DFT results

Task: estimate the B3LYP-D4/C-PCM with no outer waters result for MoO$_2$F$_3$(OH)²⁻ (aq) (singlet state, distorted octahedral geometry).
Answer: shortest Mo–F bond distance 1.977 Å, Mo–F bond length (max) 2.075 Å, shortest bond length from Mo to oxo 1.722 Å, longest bond length from Mo to oxo 1.727 Å and Mo–OH distance 1.963 Å